Cu₂Ni₃La (P6/mmm, #191), (112̄1) facet by the study of adsorption in HSE06 (starting from r2SCAN's structures) => adsorption energy E_ads of N at the HSE06 level -0.45 eV, adsorption energy E_ads of O at the HSE06 level -0.97 eV, nitrogen adsorption energy minus oxygen adsorption energy with the HSE06 hybrid functional 0.517 eV